First-principles data

Calculations on Na<sub>3</sub>Sr<sub>3</sub>P<sub>2</sub>Sb (space group P-62m) with GGA-PBEsol yield an electron effective mass of 0.19 electron masses.
With GGA-PBEsol, we obtain for potassium silver vanadium oxide (KAg<sub>2</sub>VO<sub>4</sub>) (space group I-42m) an electron effective mass of 1.05 electron masses.
With r²SCAN, we obtain for CaMg<sub>2</sub>P<sub>2</sub>O<sub>8</sub> (space group P-3) an electron effective mass of 0.51 electron masses.
Calculations on SnHfO3 (space group R-3c) with r²SCAN yield an electron effective mass of 0.41 electron masses.
Calculations on Ca4NBiTe (space group Cmcm) with SOGGA11 yield an electron effective mass of 0.29 electron masses.
With GGA-PBEsol, we obtain for cesium bismuth sulfide (CsBiS<sub>2</sub>) (space group R-3m) an electron effective mass of 0.23 electron masses.
Calculations on Bi<sub>5</sub>SbO<sub>8</sub>S (space group P1) with optPBE-vdW (remark: doubtful) yield an electron effective mass of 0.46 electron masses.
With r²SCAN, we obtain for aluminum monoxycarbide (Al<sub>2</sub>CO) (space group P-4m2) an electron effective mass of 0.28 electron masses.
Calculations on K<sub>2</sub>Cd<sub>2</sub>F<sub>4</sub>BrCl (space group I4mm) with GGA-PBEsol yield an electron effective mass of 0.41 electron masses.
Calculations on InB<sub>3</sub>N<sub>4</sub> (space group P-43m) with LAK yield an electron effective mass of 0.77 electron masses.
Calculations on BaTl<sub>2</sub>S<sub>2</sub>Se<sub>2</sub> (space group Cccm) with AM05 yield an electron effective mass of 0.40 electron masses.
Calculations on scandium indium aluminum nitride (ScInAlN<sub>3</sub>) (space group P-3m1) with LDA (VWN) yield an electron effective mass of 0.40 electron masses.
Calculations on Ga6AsSb5 (space group Pmm2) with r²SCAN (remark: doubtful: the gap is so narrow that the bands may be inverted) yield an electron effective mass of 0.02 electron masses.
Calculations on cesium lithium tin oxide (Cs<sub>2</sub>Li<sub>2</sub>SnO<sub>4</sub>) (space group C2/m) with PBEsol+D3(BJ) yield an electron effective mass of 0.45 electron masses.
Calculations on GaAl<sub>4</sub>As<sub>2</sub>N<sub>3</sub> (space group C2) with LDA yield an electron effective mass of 0.31 electron masses.
Calculations on Ag<sub>2</sub>GaBS<sub>4</sub> (space group I-4) with GGA-PBEsol yield an electron effective mass of 0.19 electron masses.
With AM05, we obtain for sodium barium arsenide (Na<sub>4</sub>BaAs<sub>2</sub>) (space group R-3m) an electron effective mass of 0.08 electron masses.
With AK13, we obtain for ordered Ba<sub>0.5</sub>Sr<sub>0.5</sub>Te (space group R3m) an electron effective mass of 0.60 electron masses.
Calculations on Ta3VPt4Al4 (space group P-43m) with GGA-PBEsol (remark: doubtful: the gap is so narrow that the bands may be inverted) yield an electron effective mass of 0.12 electron masses.
Calculations on Pb<sub>2</sub>SnSSe<sub>2</sub> (space group I4mm) with TASK yield an electron effective mass of 0.25 electron masses.
With r²SCAN, we obtain for HgZn<sub>3</sub>Se<sub>2</sub>Te<sub>2</sub> (space group Pm) an electron effective mass of 0.07 electron masses.
With r2SCAN+SOC, we obtain for AgAuCuNbTe<sub>4</sub> (space group P222) an electron effective mass of 0.88 electron masses.
With GGA-PBEsol, we obtain for La3O4At (space group P4/mmm) an electron effective mass of 0.29 electron masses.
With PBEsol+D3(BJ), we obtain for calcium bismuth oxide (CaBi<sub>2</sub>O<sub>6</sub>) (space group P-31m) an electron effective mass of 0.28 electron masses.
With GGA-PBEsol, we obtain for magnesium scandium niobium oxide (Mg<sub>2</sub>ScNbO<sub>6</sub>) (space group Fm-3m) an electron effective mass of 0.28 electron masses.
With r2SCAN+D4, we obtain for Cs<sub>5</sub>AuSOSe (space group P4mm) an electron effective mass of 0.51 electron masses.
With GGA-PBEsol, we obtain for GaBP2 (space group Cm) an electron effective mass of 0.39 electron masses.
Calculations on strontium platinum selenide (SrPtSe<sub>6</sub>) (space group P-1) with r²SCAN (remark: doubtful) yield an electron effective mass of 0.48 electron masses.
Calculations on ordered Rb<sub>0.5</sub>K<sub>0.5</sub>Cl (space group Fm-3m) with GGA-PBEsol yield an electron effective mass of 0.37 electron masses.
With r²SCAN, we obtain for LiAlS2 (space group P-4m2) (remark: doubtful) an electron effective mass of 0.48 electron masses.
With r2SCAN+D4, we obtain for lanthanum gold sulfide (LaAuS<sub>2</sub>) (space group C2/m) an electron effective mass of 0.45 electron masses.
Calculations on lithium beryllium phosphide (LiBeP) (space group P4/nmm) (uniaxial [001] strain of +1.5%, laterally clamped) with LDA (VWN) yield an electron effective mass of 0.32 electron masses.